Computed values

GaAsO₄ (C222₁), (101) slab; r2SCAN; surface energy 0.82 J/m²
Y₃InN (Pm-3m), (210) slab; r2SCAN; surface energy 1.49 J/m²
MgBeSn2P4 (I-4), (102) surface; r2SCAN+rVV10; surface energy 1.02 J/m²
Hf₄AlP (I422), (101) slab; r2SCAN; surface energy 2.17 J/m²
sulvanite Cu₃NbSe₄, (111) slab; r2SCAN+rVV10 (remark: may be polar); surface energy 0.80 J/m²
Mg₃Ga₃Al (Imm2), (100) slab; r2SCAN; surface energy 0.70 J/m²
Ca3Ga4O9 (Cmm2), (201) surface; r2SCAN; surface energy 1.37 J/m²
Sr₃NiOs₂O₉ (P-3m1), (01-12) slab; r2SCAN (remark: may be polar); surface energy 1.35 J/m²
ZnAlBS4 (I-4), (102) surface; r2SCAN; surface energy 0.61 J/m²
Pd7InGa2 (I4/mmm), (116) surface; r2SCAN+rVV10; surface energy 1.63 J/m²
LaIr2Al2 (P4/nmm), (111) surface; r2SCAN; surface energy 1.65 J/m²
Pd₇InAs₂ (I4/mmm), (116) slab; r2SCAN+rVV10; surface energy 1.37 J/m²